PET-MAD corrected by r2SCAN, by classical dynamics run on ReBi3Ba4O12 (space group #161), element: O, temperature: 1200, vacancies: 0 finished: log10 tracer self-diffusion coefficient of oxygen at 1200 K with no defects introduced (DFT-corrected force-field MD, value or upper bound) = -5.69 cm²/s, base-10 logarithm of the oxygen ion conductivity (or its upper limit) in the pristine crystal at 1200 K from molecular dynamics using a DFT-corrected interatomic potential = -0.33 S/cm, E_a for O diffusion (perfect lattice, DFT-corrected MLIP-MD) = 0.73 eV